Task: estimate the r2SCAN+SOC result for BaZnSb2 (No. 129) ((001) plane strained biaxially by +2.4%) (remark: doubtful).
Answer: density of states within about 0.2 eV of the Fermi energy 0.146 states/eV per atom

Task: estimate the r2SCAN result for URuSn5 (No. 123).
Answer: density of states within about 0.2 eV of the Fermi energy 0.666 states/eV per atom, spin polarisation of the electronic states near the Fermi level 43.80 % and maximum spin magnetic moment on a single atom 2.485 μB

Task: estimate the LDA result for FeRh2Ge (No. 225) (at the lattice parameters of FeCo2Ge).
Answer: density of states within about 0.2 eV of the Fermi energy 1.203 states/eV per atom, Fermi-surface average of vF 2.001 10⁵ m/s, spin polarisation of the electronic states near the Fermi level -81.88 % and maximum spin magnetic moment on a single atom 2.449 μB

Task: estimate the r2SCAN result for Sr2ZrPt3Sb4 (No. 115) ((001) plane strained biaxially by +1.2%).
Answer: density of states within about 0.2 eV of the Fermi energy 0.415 states/eV per atom, strain energy per atom 2.030 meV per atom and mean in-plane stress (negative in compression) 1.123 GPa

Task: estimate the AM05 result for Mg2Cu (No. 164).
Answer: density of states within about 0.2 eV of the Fermi energy 0.351 states/eV per atom

Q: What does rVV10 give for ordered GaScSe1.5Te1.5 (No. 10)?
A: The density of states within about 0.2 eV of the Fermi energy is 0.249 states/eV per atom, the modulus of rigidity (Hill average) is 17.43 GPa, the VRH-averaged elastic modulus E is 44.55 GPa and the VRH Poisson's ratio is 0.278.

Q: What does TASK give for SrLa2Cu3Ag3 (P-62m) (-1.6% uniaxial strain along [11-20])?
A: The density of states within about 0.2 eV of the Fermi energy is 0.564 states/eV per atom.

Task: estimate the r2SCAN result for Ti5Nb (Amm2) (-3% uniaxial strain along [001]).
Answer: density of states within about 0.2 eV of the Fermi energy 1.269 states/eV per atom, strain energy per atom 5.147 meV per atom and uniaxial stress σ (positive in tension) -2.454 GPa

Q: What does r2SCAN give for FeNi3 (I4/mmm)?
A: The density of states within about 0.2 eV of the Fermi energy is 0.860 states/eV per atom, the Fermi-surface average of vF is 2.829 10⁵ m/s, the spin polarisation of the electronic states near the Fermi level is -67.59 %, the modulus of rigidity (Hill average) is 98.51 GPa, the VRH-averaged elastic modulus E is 255.5 GPa and the single-crystal elastic constant C11 is 286.0 GPa.

Task: estimate the vdW-DF-C09 result for CdCu4O5 (I4/mmm).
Answer: density of states within about 0.2 eV of the Fermi energy 0.583 states/eV per atom

Task: estimate the HSE06 result for ordered Hf0.2Ti0.8N (No. 139) (uniaxially strained by +0.75% along [110]).
Answer: density of states within about 0.2 eV of the Fermi energy 0.332 states/eV per atom, strain energy per atom 1.035 meV per atom and uniaxial stress σ (positive in tension) 3.939 GPa

Task: estimate the r2SCAN result for Fe2PbSi (P4/mmm).
Answer: density of states within about 0.2 eV of the Fermi energy 0.674 states/eV per atom, Fermi-surface average of vF 3.885 10⁵ m/s, spin polarisation of the electronic states near the Fermi level -49.90 % and maximum spin magnetic moment on a single atom 2.255 μB